{"compound": "porous organosilicate glass (SiCOH) with two methyl groups to three Si (modelled as Si27C18O45H54)", "system": "one Ar atom, at one cell's lowest site, centred 2.95 Å from the nearest atom of the undisturbed glass, closest contact Ar to H 2.99 Å, at rest", "method": "r2SCAN+rVV10", "remark": "the glass is a bond-switching model", "highest harmonic frequency from the guest-only partial Hessian [cm^-1]": 50, "2nd largest harmonic wavenumber of the guest species with the host immobilized [cm^-1]": 30}
{"compound": "hydroxylated monoclinic ZrO2(-111), with 4.5 bridging OH per nm², after replacing 3.0 OH per nm² by F", "system": "1.33 nm² slab cell", "method": "r2SCAN+rVV10", "remark": "from a provisional projection", "back-bond strength as mean ICOHP before modification, Zr–O bonds that stay intact at surface Zr bonding to 1 added F [eV]": -3.94, "back-bond strength as mean ICOHP after modification, intact Zr–O bonds of surface Zr bonded to 1 added F [eV]": -3.96}
{"compound": "Mn-substituted Ru(0001) (one host atom replaced in the top layer)", "method": "rev-vdW-DF2", "Mn z-coordinate relative to the top atoms of the clean slab (positive towards vacuum) [Å]": 0.04, "shift of Mn from its lattice site [Å]": 0.04, "shortest d(Mn–Ru) [Å]": 2.61, "q_Bader(Mn) [e]": 0.51, "change in the slab's magnetic moment [μB]": 2.4, "maximum atomic displacement d_max in the host [Å]": 0.02}
{"compound": "rhombohedral ZnInGaO4", "space_group": "R3m", "system": "N replacing O (N_O), ordered cell, site: O, coordination: 3 Ga + 1 Zn, defect charge: 0, unpaired electrons: 1", "method": "r2SCAN + T-matrix", "remark": "not checked against measurements; leaves out scattering by the defect's spin or reorientation; the real, disordered material conducts heat much less well", "resonance frequency for phonon scattering [THz]": 2.5}